Simulation summary

Ru (space group P6<sub>3</sub>/mmc, #194), V randomly substituted for Ru, 12.0 defects per 100 lattice sites | r2SCAN on PBEsol geometries | density of states at the Fermi level: 0.81 states/(eV atom)
CoSi (space group P2<sub>1</sub>3, #198), randomly located carbon interstitial defects (C_i), concentration of 3.1 per 100 lattice sites, magnetic moments initialized parallel | r2SCAN on PBEsol geometries (remark: the interstitials may not be on their most stable site; this functional tends to overestimate metals' moments) | density of states at the Fermi level: 0.25 states/(eV atom)